First-principles data

Within DD-r2SCANH with spin-orbit coupling, AcOF in F-43m is found to have a calculated band gap of 6.90 eV.
Within r²SCAN, ThCoSn in #62 is found to have a largest atomic moment of 1.36 μB, a magnetisation of 0.17 T, a size of the spin polarisation at Fermi level of 3 % and a lead of parallel spins over the best other order of 11 meV per magnetic atom.
LiMgRhSn in F-43m was studied in r²SCAN, where its magnetic moment equals 0.00 μB per atom.
Within HSE06, four-coordinate vacancy next to Ge in Y2O3 (Δμ(O) = −3 eV) is found to have a depth of the first electron of 2.45 eV and an optical depth of the first electron of 4.55 eV.